Calculated properties

1. one extra Ti atom in porous carbon-doped silicon oxide (SiCOH) with two methyl groups for each three Si, in the 0 charge state, mean over the most stable site of each cell: DFT-r2SCAN (remark: not checked against measurements; the glass is a bond-switching model) dissolution energy relative to bulk Ti 2.00 eV, E$_{sol}$ (ref. free Ti atom) -2.65 eV
2. an extra Ni atom in hydrogenated amorphous silicon carbonitride (SiCN:H) with 39% H, charge 0, mean over cells' lowest sites: DFT-r2SCAN (remark: not checked against measurements; the glass is a bond-switching model) dissolution energy relative to bulk Ni 1.31 eV
3. amorphous GeS2, one Kr atom, at one cell's lowest site, centred 3.19 Å from the nearest atom of the undisturbed glass, closest contact Kr to Ge 3.41 Å: r2SCAN+rVV10 (remark: not checked against measurements; a learned potential made the glass) binding energy of the dissolved species in the host (free gas as zero, negative if bound) -0.18 eV, zero-point correction to the dissolution energy 0.01 eV
4. bond-switch-generated a-SiO$_{2}$ of normal density, one Xe atom, at the minimum-energy site of one simulation cell, centre 3.67 Å from the closest atom of the guest-free glass, closest contact Xe···O = 3.69 Å: rev-vdW-DF2 on r2SCAN+rVV10 geometries (remark: not checked against measurements; the glass is a bond-switching model) binding energy of the dissolved species in the host (free gas as zero, negative if bound) -0.38 eV
5. Nb$_{2}$N (diniobium nitride) in No. 162, Ga dopant on a N site (GaN), most favorable crystallographically distinct site: DFT-r2SCAN (remark: not checked against measurements) dissolution energy of Ga with bulk Ga and N$_{2}$ as reference states 5.85 eV
6. IrSi (iridium monosilicide) in No. 62, Co dopant on an Ir site (CoIr), rich limits from the elemental reference phases or the onset of spontaneous vacancy formation, neglecting secondary compound phases: optB86b-vdW on r2SCAN geometries (remark: not checked against measurements) dissolution energy of Co from bulk Co (Ir-rich) 0.35 eV, dissolution energy of Co from bulk Co (Si-rich) -0.94 eV
7. HfC (hafnium carbide) in No. 225, Ga dopant on a C site (GaC): RPBE on r2SCAN geometries (remark: not checked against measurements) solution energy of Ga relative to bulk Ga and diamond 3.89 eV
8. TiC (titanium carbide) in No. 225, interstitial Sb (Sb$_{\mathrm{i}}$): RPBE on r2SCAN geometries (remark: not checked against measurements; it pushes an atom of C off its site) dissolution energy of Sb, referenced to bulk Sb 9.01 eV
9. Ta$_{4}$N$_{3}$ in No. 139, K dopant on a Ta site (KTa), defect rock-salt structure with ordered vacancies, lowest of the crystallographically distinct sites: PBEsol on r2SCAN geometries (remark: not checked against measurements) K impurity formation energy, referenced to bulk K and bulk Ta 3.84 eV
10. an extra Y atom in fluorosilicate glass (SiOF) with 7% F, charge 0, mean over cells' lowest sites: PBEsol on r2SCAN geometries (remark: not checked against measurements; the glass is a bond-switching model; charge or spin leaves the guest in some cells) dissolution energy relative to bulk Y 0.67 eV, E$_{sol}$ (ref. free Y atom) -3.94 eV
11. amorphous Y2Si2O7, one He atom, at one cell's lowest site, centred 2.56 Å from the nearest atom of the undisturbed glass, closest contact He to O 2.60 Å: PBE0-D3(BJ) on r2SCAN+rVV10 geometries (remark: not checked against measurements; a learned potential made the glass) binding energy of the dissolved species in the host (free gas as zero, negative if bound) 0.04 eV
12. Ta2AlC in P63/mmc, interstitial Ir: PBEsol on r2SCAN geometries (remark: not checked against measurements) dissolution energy of Ir, referenced to bulk Ir 0.61 eV